{"compound": "berlinite (AlPO4)", "space_group": "No. 152", "system": "hole carriers", "method": "r2SCAN with spin–orbit coupling", "remark": "The holes are so heavy that they may hop rather than move in bands, which the calculation assumes", "(S²σ/τ)_max at T = 300 K [×10¹⁰ W/(m K² s)]": 14, "(S²σ/τ)_max at T = 600 K [×10¹⁰ W/(m K² s)]": 16, "(S²σ/τ)_max at T = 900 K [×10¹⁰ W/(m K² s)]": 16}
{"compound": "W3MoSe8", "space_group": "P-6m2", "system": "holes", "method": "r2SCAN with spin–orbit coupling", "remark": "The undoped crystal's own electrons and holes change the coefficient by 10 μV/K or more up to 10¹⁸ per cm³ at 900 K, and the second set's often at heavier doping and lower temperature too. Those values hang on the gap, and on giving electrons and holes the same relaxation time. r2SCAN usually makes a gap too narrow. HSE06 gives these bands a gap of 1.31 eV", "(S²σ/τ)_max at T = 300 K [×10¹⁰ W/(m K² s)]": 8.1, "(S²σ/τ)_max at T = 600 K [×10¹⁰ W/(m K² s)]": 19, "(S²σ/τ)_max at T = 900 K [×10¹⁰ W/(m K² s)]": 31}
{"compound": "Nb2PdS6", "space_group": "C2/m", "system": "holes", "method": "r2SCAN with spin–orbit coupling", "remark": "The undoped crystal's own electrons and holes change the coefficient by 10 μV/K or more up to 10²⁰ per cm³ at 300 K, up to 10²⁰ at 600 K and up to 10²¹ at 900 K, and the second set's often at heavier doping and lower temperature too. Those values, of which some even have their sign reversed, hang on the overlap, and on giving electrons and holes the same relaxation time. r2SCAN can close a real gap. HSE06 gives these bands a gap of 0.01 eV", "(S²σ/τ)_max at T = 900 K [×10¹⁰ W/(m K² s)]": 0.30}
{"compound": "Y2ZnO4", "space_group": "C2/m", "system": "holes", "method": "HSE06 with spin–orbit coupling", "(S²σ/τ)_max at T = 900 K [×10¹⁰ W/(m K² s)]": 23}
{"compound": "La2Cu2O2SeS", "space_group": "No. 99", "system": "electron carriers", "method": "HSE06 with spin–orbit coupling", "(S²σ/τ)_max at T = 300 K [×10¹⁰ W/(m K² s)]": 6.9, "(S²σ/τ)_max at T = 600 K [×10¹⁰ W/(m K² s)]": 21, "(S²σ/τ)_max at T = 900 K [×10¹⁰ W/(m K² s)]": 46}
{"compound": "Ba3P4O13", "space_group": "No. 2", "system": "hole carriers", "method": "HSE06 with spin–orbit coupling", "remark": "The holes are so heavy that they may hop rather than move in bands, which the calculation assumes", "(S²σ/τ)_max at T = 300 K [×10¹⁰ W/(m K² s)]": 3.0, "(S²σ/τ)_max at T = 600 K [×10¹⁰ W/(m K² s)]": 3.0, "(S²σ/τ)_max at T = 900 K [×10¹⁰ W/(m K² s)]": 3.4}
{"compound": "BaBiO2I", "space_group": "No. 63", "system": "hole carriers", "method": "HSE06 with spin–orbit coupling", "(S²σ/τ)_max at T = 300 K [×10¹⁰ W/(m K² s)]": 7.9, "(S²σ/τ)_max at T = 600 K [×10¹⁰ W/(m K² s)]": 18, "(S²σ/τ)_max at T = 900 K [×10¹⁰ W/(m K² s)]": 28}
{"compound": "ZnS (zinc sulfide)", "space_group": "No. 156", "system": "hole carriers", "method": "r2SCAN with spin–orbit coupling", "(S²σ/τ)_max at T = 300 K [×10¹⁰ W/(m K² s)]": 11, "(S²σ/τ)_max at T = 600 K [×10¹⁰ W/(m K² s)]": 30, "(S²σ/τ)_max at T = 900 K [×10¹⁰ W/(m K² s)]": 52}
{"compound": "SrCuSbTe3", "space_group": "No. 11", "system": "electron carriers", "method": "HSE06 with spin–orbit coupling", "(S²σ/τ)_max at T = 900 K [×10¹⁰ W/(m K² s)]": 18}
{"compound": "Ba2Ca2Bi2Se", "space_group": "I4/mmm", "system": "electrons", "method": "HSE06 with spin–orbit coupling", "maximum power factor per unit relaxation time (PF/τ) for Seebeck magnitudes ≥ 100 μV/K at 600 K [×10¹⁰ W/(m K² s)]": 7.2}
{"compound": "BiInS2 (bismuth indium sulfide)", "space_group": "No. 15", "system": "electron carriers", "method": "r2SCAN with spin–orbit coupling", "remark": "The undoped crystal's own electrons and holes change the coefficient by 10 μV/K or more up to 10²¹ per cm³ at 300 K, up to 10²¹ at 600 K and up to 10²¹ at 900 K, and the second set's often at heavier doping and lower temperature too. Those values hang on the overlap, and on giving electrons and holes the same relaxation time. r2SCAN can close a real gap. HSE06 gives these bands no gap", "(S²σ/τ)_max at T = 600 K [×10¹⁰ W/(m K² s)]": 0.25}
{"compound": "CrVO4-type TlPO4", "system": "hole carriers", "method": "HSE06 with spin–orbit coupling", "(S²σ/τ)_max at T = 300 K [×10¹⁰ W/(m K² s)]": 13, "(S²σ/τ)_max at T = 600 K [×10¹⁰ W/(m K² s)]": 34, "(S²σ/τ)_max at T = 900 K [×10¹⁰ W/(m K² s)]": 47}